1. atomic O adsorbed on 4H-SiC(0001), with one OH on each top Si atom, coverage 1.02 per nm²: r2SCAN+rVV10 (remark: an idealized termination; at best metastable, as a reacted form is lower in r2SCAN+rVV10) shortest bond from adsorbate O to surface O 1.47 angstrom, shortest hydrogen bond donated by surface O-H groups, H···O distance 1.53 angstrom